Calculated properties

| crystal | case | method | remark | result |
|---|---|---|---|---|
| SiH3SiH2 adsorbed on Mo(321) precovered with 7.2 Cl per nm² | 1.11 nm² cell | rev-vdW-DF2 | the layer rearranges into a higher form than its reference, and a lower one may exist; an adsorbate has partly split; an adsorbed state may be short-lived | d_min(Si–Mo), adsorbate Si to surface Mo 2.53 Å; d_min(H–Mo), adsorbate H to surface Mo 1.83 Å; d_max(Si-H) within the adsorbate 1.70 Å; Si–Si bond length in the adsorbate 2.76 Å |
| adsorbed cyclo[CH(SiCl2)CHCHCHCH] on the Si-terminated Mo5Si3(110) surface | - | rev-vdW-DF2 | - | d_min(Si–Mo), adsorbate Si to surface Mo 2.48 Å; d_min(Cl–Mo), adsorbate Cl to surface Mo 2.68 Å; d_min(C–Si), adsorbate C to surface Si 1.94 Å; d_max(Cl-Si) within the adsorbate 2.20 Å; length of the Si–C bond in the adsorbed state 1.93 Å; d_max(C-C) within the adsorbate 1.57 Å |
| CH3-precovered (7.4 nm⁻²), Si-terminated Mo3Si(110) with adsorbed SiH3 | A = 1.35 nm² | rev-vdW-DF2 | the layer rearranges into a lower form than its reference | d_min(Si–Mo), adsorbate Si to surface Mo 2.43 Å; shortest bond from adsorbate Si to surface Si 2.56 Å; d_min(H–Mo), adsorbate H to surface Mo 1.79 Å; d_max(Si-H) within the adsorbate 1.77 Å |